Computed values

When Ga2NiPt4La (R-3m) is calculated with GGA-PBEsol, the density of states within about 0.2 eV of the Fermi energy is 0.675 states/eV per atom.